Calculated properties

bare α-Al2O3(0001), surface Al atom (bonded to 3 O, and to I of the adsorbate; 0.3 Å above the adsorbate-free surface's top heavy atom) beside intact adsorbed SiH2I2, coverage 0.73 per nm² by PBEsol ΔSCF on r2SCAN+rVV10 geometries (remark: its lab check passed, but had no case like this; its calibration, in a metal, may not carry over; at best metastable, as a reacted form is lower) => Al 2p3/2 BE (vs. E$_{vac}$ of the adsorbate-free surface, one-point calibration to experiment) 78.69 eV
bare NiAl(110), surface Al atom (bonded to 6 Ni and 4 Al, and to O of the adsorbate; 0.1 Å above the adsorbate-free surface's top heavy atom) beside intact adsorbed NO, coverage 1.08 per nm² by RPBE ΔSCF on r2SCAN+rVV10 geometries (remark: its lab check passed, but had no case like this; its calibration, in a metal, may not carry over) => Al 2p3/2 core-level binding energy (CLBE, Fermi-level reference, aligned to one measured peak) 73.08 eV
bare Al(111), surface Al atom (bonded to 9 Al, and to C of the adsorbate; 0.1 Å above the adsorbate-free surface's top heavy atom) beside intact adsorbed CO, coverage 0.91 per nm² by PBEsol ΔSCF on r2SCAN+rVV10 geometries (remark: its lab check passed, but had no case like this) => Al 2p3/2 core-level binding energy (CLBE, Fermi-level reference, aligned to one measured peak) 72.89 eV, aluminum 2p3/2 core-electron binding energy shift (ΔCEBE) from the same level in the substrate 0.24 eV
(101) surface of α-cristobalite SiO$_2$ with a single-silanol density of 4.9 nm⁻², Al atom (in C4H10AlO4; bonded to O and C, and to 2 O of the surface) of the adsorbed product of the step O-AlMe(OiPr)* + O3 → O-Al(OiPr)(CH2-OOOH)* (earlier: AlMe2(OiPr) monomer binds at O-H and loses Me as CH4), coverage 0.61 per nm² by r2SCAN ΔSCF on r2SCAN+rVV10 geometries (remark: its lab check passed, but had no case like this; its calibration, in a metal, may not carry over; the product may have lower forms) => Al 2p3/2 BE (vs. E$_{vac}$ of the adsorbate-free surface, one-point calibration to experiment) 79.71 eV
a-HfO$_2$ with OH coverage of 6.7 nm⁻², Al atom (bonded to 3 C, and to O of the surface) of intact adsorbed AlMe3, coverage 0.84 per nm² by HSE06 ΔSCF on r2SCAN+rVV10 geometries (remark: its lab check passed, but had no case like this; one small patch, and a learned potential made the glass; its calibration, in a metal, may not carry over; a bond of the surface opens) => Al 2p3/2 BE (vs. E$_{vac}$ of the adsorbate-free surface, one-point calibration to experiment) 77.14 eV
bare C54-phase TiSi$_2$(001), Al atom (bonded to 3 Cl, and to 2 Si and 2 Ti of the surface) of intact adsorbed AlCl3, coverage 0.64 per nm² by r2SCAN ΔSCF on r2SCAN+rVV10 geometries (remark: its lab check passed, but had no case like this; the thin slab distorts; the surface is metastable, as it has a lower form; its calibration, in a metal, may not carry over; at best metastable, as a reacted form is lower; a bond of the surface opens) => Al 2p3/2 core-level binding energy (CLBE, Fermi-level reference, aligned to one measured peak) 74.37 eV
clean (10$\bar{1}$0) surface of AlN, surface Al atom (bonded to 3 N, and to N of the adsorbate; level with the adsorbate-free surface's top heavy atom; one of 2 alike) beside reacted SiMe2(NMe2)2 (split into C4H12NSi (on Al and N) and C2H6N (on Al)), coverage 1.08 per nm² by r2SCAN ΔSCF on r2SCAN+rVV10 geometries (remark: its lab check passed, but had no case like this; its calibration, in a metal, may not carry over; other products may be lower) => Al 2p3/2 BE (vs. E$_{vac}$ of the adsorbate-free surface, one-point calibration to experiment) 77.64 eV
a-InGaZnO$_4$ with OH coverage of 6.9 nm⁻², Al atom (bonded to O and 2 C, and to O of the surface) of intact adsorbed AlMe2(OiPr), coverage 0.86 per nm² by HSE06 ΔSCF on r2SCAN+rVV10 geometries (remark: its lab check passed, but had no case like this; one small patch, and a learned potential made the glass; the surface is metastable, as it has a lower form; its calibration, in a metal, may not carry over; a bond of the surface opens) => Al 2p3/2 BE (vs. E$_{vac}$ of the adsorbate-free surface, one-point calibration to experiment) 77.64 eV
clean (110) surface of RuAl, surface Al atom (bonded to 6 Ru and 3 Al, and to O of the adsorbate; level with the adsorbate-free surface's top heavy atom) beside reacted N2O (split into N2 (on Ru) and O (on Al and Ru)), coverage 1.00 per nm² by RPBE ΔSCF on r2SCAN+rVV10 geometries (remark: its lab check passed, but had no case like this; its calibration, in a metal, may not carry over; other products may be lower) => Al 2p3/2 core-level binding energy (CLBE, Fermi-level reference, aligned to one measured peak) 72.14 eV
Si(100)(2×1) with 0.5 ML OH and 0.5 ML H paired on each dimer, with OH confined to one side of the row, Al atom (in C2H6Al; bonded to 2 C, and to 2 O of the surface) of reacted AlMe3 (split into C2H7AlO (with OH from the slab, on O) and CH3 (on Si)), coverage 0.85 per nm² by r2SCAN ΔSCF on r2SCAN+rVV10 geometries (remark: its lab check passed, but had no case like this; its calibration, in a metal, may not carry over; other products may be lower) => Al 2p3/2 BE (vs. E$_{vac}$ of the adsorbate-free surface, one-point calibration to experiment) 77.60 eV
O-covered Mo(110) (0.50 ML, threefold sites, 2×1), Al atom (bonded to 3 C, and to O of the surface) of intact adsorbed AlEt3, coverage 0.89 per nm² by PBEsol ΔSCF on r2SCAN+rVV10 geometries (remark: its lab check passed, but had no case like this; its calibration, in a metal, may not carry over; at best metastable, as a reacted form is lower) => Al 2p3/2 core-level binding energy (CLBE, Fermi-level reference, aligned to one measured peak) 72.46 eV
4H-SiC(0001), with one OH on each top Si atom, Al atom (bonded to 2 C and Cl, and to O of the surface) of intact adsorbed AlMe2Cl, coverage 1.02 per nm² by r2SCAN ΔSCF on r2SCAN+rVV10 geometries (remark: its lab check passed, but had no case like this; an idealized termination; its calibration, in a metal, may not carry over) => Al 2p3/2 BE (vs. E$_{vac}$ of the adsorbate-free surface, one-point calibration to experiment) 78.11 eV